Crystal	Symmetry	Theory	Volume [Å³ per atom]
Ge3Hf2SnO9	P3m1	PBEsol	14